Computed values

pristine monoclinic HfO₂(1̄11), F atom (bonded to 2 Hf of the surface) of reacted NF3 (split into NO (with O from the slab, with no bond to the surface) and 3 × F (on Hf)), surface coverage 0.76 nm⁻² by r2SCAN on r2SCAN+rVV10 geometries (remark: other products may be lower) → Bader charge of F (ground state) -0.77 e, Bader charge of F (with the core hole, counting its charge) -0.01 e, adsorbate's gain of Bader electrons with the core hole (which overstates the charge transfer) 0.22